First-principles data

Crystal, Space group, Case, Functional, Result
tetragonal ordered Sc0.2In0.8N, #119, -, PBEsol, lowest optical phonon at the zone centre (negative if imaginary) 74.75 cm⁻¹
rhombohedral ordered In0.4Ga0.6As0.4Sb0.6, #160, "(10-10) biaxial strain, ε = +0.5%", r2SCAN, lowest optical phonon at the zone centre (negative if imaginary) 30.65 cm⁻¹
tetragonal Cu2AgAsSe4, #121, -, PBEsol, lowest optical phonon at the zone centre (negative if imaginary) 27.05 cm⁻¹
monoclinic AgKH2, #12, -, r2SCAN, lowest optical phonon at the zone centre (negative if imaginary) 18.75 cm⁻¹
tetragonal Al2SrS4, #97, -, PET-MAD-S 1.6 (machine-learned potential), lowest optical phonon at the zone centre (negative if imaginary) 72.68 cm⁻¹; mean lattice thermal conductivity at 300 K 3.928 W/(m K); lattice thermal conductivity across the c axis at 300 K 1.808 W/(m K); lattice thermal conductivity along the c axis at 300 K 8.167 W/(m K); mean lattice thermal conductivity at 300 K with a single isotope of each element 3.958 W/(m K)
triclinic Al2Mg2CaSe6, #1, -, r2SCAN, lowest optical phonon at the zone centre (negative if imaginary) 50.77 cm⁻¹; mean electronic relative permittivity 4.522; long-wavelength refractive index (mean over directions) 2.126
B2PAs, Pmc21, "+2.4% biaxial strain in the (001) plane, other dimensions held", PBEsol, lowest optical phonon at the zone centre (negative if imaginary) 137.3 cm⁻¹
L12 MnNi3, Pm-3m, -, r2SCAN, lowest optical phonon at the zone centre (negative if imaginary) 216.1 cm⁻¹
AuInAg2, P4/mmm, -, HSE06, lowest optical phonon at the zone centre (negative if imaginary) 64.00 cm⁻¹
monoclinic Zn2BeGe3As6, #5, -, PBEsol, lowest optical phonon at the zone centre (negative if imaginary) 70.48 cm⁻¹
hexagonal Ga3RhY3Si2, #189, -, HSE06, lowest optical phonon at the zone centre (negative if imaginary) 129.3 cm⁻¹
CsRb3Se2, P-4m2, on the lattice of CsRb3S2, SevenNet-l3i5 (machine-learned potential), lowest optical phonon at the zone centre (negative if imaginary) 46.25 cm⁻¹